formula & symmetry & system & theory & remark & result \\
\hline
beta-GaSe & P6$_3$/mmc & - & a fit to the RPA's screening (on r2SCAN's bands) & - & inverse range of the screening 1.21 Å⁻¹ \\
tetragonal Zn$_7$MgCu$_{16}$Ge$_8$S$_{32}$ & P-42m & - & r2SCANh & - & energy of formation -0.6 eV per atom \\
orthorhombic Ni$_3$O$_4$ & Cmmm & - & r2SCAN+U+rVV10 & - & bulk modulus 170 GPa \\
scheelite-type YVO4 & I41/a & interstitial B & r2SCAN & with the framework broken & binding energy of one added B atom -0.03 eV \\
Hf6NiSb2 & P-62m & (11-21) surface, no spin & PBEsol & - & surface energy 1.9 J/m² \\
tetragonal double perovskite WZnSr$_2$O$_6$(112) surface & - & - & r2SCAN & - & surface energy 1.1 J/m² \\
tetragonal HfLiGe & P4/nmm & - & r2SCAN & - & shear modulus 59 GPa; Young's modulus 144 GPa \\
hexagonal AlNiZr & P-62m & - & r2SCAN & - & shear modulus 77 GPa; Young's modulus 198 GPa \\
TaMo3B2C2 & Amm2 & - & r2SCAN & - & shear modulus 214 GPa; Young's modulus 528 GPa \\
orthorhombic Cu$_2$GeTe$_3$(010) surface & Imm2 & - & LDA & - & work function 4.8 eV \\
monoclinic CdMg$_2$Te$_3$ & Cc & - & r2SCAN+rVV10 & - & density 4.46 g/cm³; energy above competing phases 2 meV/atom; cohesive energy 2.94 eV/atom \\
BaAu2In2 & Pnma & (012) surface & r2SCAN & - & surface energy 0.7 J/m² \\
NbPtSi & Pnma & (210) surface & r2SCAN & on (210), with the saddle 0.57 eV below the gas & barrier to splitting gaseous H2O in r2SCAN 0.00 eV \\
tetragonal CoFe$_4$Si & P4/mmm & - & r2SCAN & - & energy of the cheapest swap of two unlike atoms -0.05 eV \\
CuAu-ordered GaAlAs2 & P-4m2 & - & r2SCAN & - & volume 23 Å³ per atom \\
hexagonal GaAuO$_2$(10-10) surface & P6$_3$/mmc & - & RPBE & - & adsorption energy of N by RPBE 3.59 eV \\
CsNd2CuS4 & Cmcm & - & HSE06 & - & volume 26 Å³ per atom \\
triclinic VFeO$_4$(01-1) surface & P-1 & slab: large & the study of adsorption in HSE06 (starting from r2SCAN's structures) & - & adsorption energy of H by HSE06 -1.18 eV \\
MgSb4O8 & P-1 & - & r2SCAN & - & net moment 0.0 μB per atom \\
rhombohedral TiHf$_3$C$_4$ & R-3m & - & r2SCAN & - & energy of formation -1.0 eV per atom \\
monoclinic Tb$_{14}$Pb$_3$Se$_{24}$ & C2 & - & r2SCAN+rVV10 & 4f moments left out & net moment 0.0 μB per atom \\
Y2Pd5Zn5 & Pmmm & - & r2SCAN & - & volume 17 Å³ per atom \\
BiSb3Te3 & R-3m & - & r2SCAN+D4 & - & net moment 0.0 μB per atom \\
pyrochlore Ru$_2$Y$_2$O$_7$ & - & - & r2SCAN & - & gain of a non-collinear order over the lowest collinear one 0.6 meV per magnetic atom; gain of a non-collinear order with the crystal held 4.0 meV per magnetic atom; gain of a non-coplanar order over the lowest flat or collinear one 0.6 meV per magnetic atom; gain of the lowest order found, collinear or not, over the try's own 1.1 meV per magnetic atom; angle between the nearest spins that lie on no one line 109 °; net moment per magnetic atom with spins free to turn 0.00 μB \\
triclinic V$_2$Li$_6$O$_7$ & P-1 & - & r2SCAN+rVV10 & - & shear modulus 77 GPa; Young's modulus 189 GPa \\
tetragonal AlAu$_2$Pd$_6$ & P4$_2$/mnm & - & r2SCAN & - & shear modulus 41 GPa; Young's modulus 113 GPa \\
orthorhombic SmFe₂Co₂B & Cmm2, No. 35 & - & r2SCAN & - & energy of formation -0.2 eV per atom \\
rhombohedral AlZn$_4$(0001) surface & R-3m & - & r2SCAN & - & adsorption energy of whole CO2 in r2SCAN -0.07 eV \\
K2AgNbS4 & Fddd & - & r2SCAN+rVV10 & - & energy of formation -1.2 eV per atom \\
cubic AlY$_3$ & Pm-3m & - & r2SCAN & - & energy of the cheapest swap of two unlike atoms 1.61 eV \\
tetragonal CdCa$_4$O$_5$ & I4/m & - & r2SCAN & - & net moment 0.0 μB per atom \\
orthorhombic Au$_2$CuSr$_3$(001) surface & Pnma & - & r2SCAN+rVV10 & - & surface energy 0.7 J/m² \\